Computed values

| Formula | Symmetry | System | Functional | Remark | Result |
|---|---|---|---|---|---|
| triclinic Be2Sn2P3Bi | P1 | - | DFT (PBEsol) | doubtful: it relaxed to a cell whose proportions differ from the given one's by over 8% | V/N 21.8 Å3/atom |
| ZrTiNb2Mn8 | P3m1 | - | r2SCAN meta-GGA | doubtful: the cells may be in different spin or electronic states, so their differences needn't come from the stated change | D_calc 8.103 g/cc; average nearest-neighbor distance 2.502 Å; lattice parameter a 4.786 Å; c 7.897 Å; avg. distance from Zr to its 16 NNs 2.854 Å |
| tetragonal barium lead aluminum sulfide BaPbAl4S8 | P422 | - | r2SCAN meta-GGA | - | me* 1.63 m_e |
| tetragonal Y2HfIr3 intermetallic | P4/mmm | Ag at the Ir position (12-fold site), 1 in 27 | r2SCAN+rVV10 | doubtful | D(E) averaged from about 0.4 eV below to about 0.4 eV above EF 0.412 states/eV per atom |